First-principles data

formula & symmetry & system & functional & remark & result \\
\hline
trigonal Al$_{3}$Pt$_{2}$ & P$\bar{3}$m1 & 0.2 at.% excess Al & r2SCAN + transition-state theory with r2SCAN vibrations & this method missed its lab check on diffusion in compounds; a lower path may exist & Arrhenius activation energy of the basal-plane mass-transport diffusion coefficient of Pt (not the tracer coefficient) at 300 °C 2.80 eV; base-10 logarithm of the in-plane (basal) diffusion coefficient of Pt for net transport rather than tracer motion, in cm²/s, at 100 °C -41.9; base-10 logarithm of the in-plane (basal) diffusion coefficient of Pt for net transport rather than tracer motion, in cm²/s, at 300 °C -28.7; base-10 logarithm of the in-plane (basal) diffusion coefficient of Pt for net transport rather than tracer motion, in cm²/s, at 400 °C -25.1; pre-exponential factor of the net-transport (non-tracer) diffusion coefficient of Pt in the basal plane 8e-05 cm²/s; activation volume of the non-tracer, net-transport diffusivity of Pt within the ab plane 0.68 atomic volumes \\
tetragonal Pt$_{2}$Si & I4/mmm & stoichiometric crystal & RPBE + transition-state theory with r2SCAN vibrations & the same calculation in r2SCAN missed its lab check on diffusion in compounds; a lower path may exist & Arrhenius activation energy of the basal-plane mass-transport diffusion coefficient of Pt (not the tracer coefficient) at 300 °C 2.15 eV; base-10 logarithm of the in-plane (basal) diffusion coefficient of Pt for net transport rather than tracer motion, in cm²/s, at 100 °C -31.0; base-10 logarithm of the in-plane (basal) diffusion coefficient of Pt for net transport rather than tracer motion, in cm²/s, at 300 °C -20.9; base-10 logarithm of the in-plane (basal) diffusion coefficient of Pt for net transport rather than tracer motion, in cm²/s, at 400 °C -18.0 \\
cubic Al$_{2}$Pt & Fm$\bar{3}$m & 0.2 at.% excess Al & PBEsol + transition-state theory with r2SCAN vibrations & the same calculation in r2SCAN missed its lab check on diffusion in compounds; a lower path may exist & local Arrhenius slope at 300 °C, as an activation energy, of the net-transport (not tracer) diffusivity of Pt 3.59 eV; lg D of Pt at 100 °C, mass-transport diffusivity rather than tracer diffusivity, D in cm² s⁻¹ -46.9; lg D of Pt at 300 °C, mass-transport diffusivity rather than tracer diffusivity, D in cm² s⁻¹ -30.0; lg D of Pt at 400 °C, mass-transport diffusivity rather than tracer diffusivity, D in cm² s⁻¹ -25.3 \\